| formula | case | method | remark | BE(O 1s) relative to E_vac of the surface prior to adsorption (single-line experimental calibration) [eV] | EB(O 1s) − EB(substrate O 1s) [eV] |
|---|---|---|---|---|---|
| α-cristobalite SiO2(101) with 4.9 single silanols per nm² | surface O atom (bonded to Si, and to Si of the adsorbate; 0.1 Å above the adsorbate-free surface's top heavy atom) beside the adsorbed product of the step O-SiHCl2* + H2O → O-SiHCl(OH)* + HCl (earlier: SiHCl3 binds at O-H and loses Cl as HCl), coverage 0.61 per nm² | PBEsol ΔSCF on r²SCAN+rVV10 geometries | its lab check passed, but had no case like this; the product may have lower forms | 538.10 | 0.16 |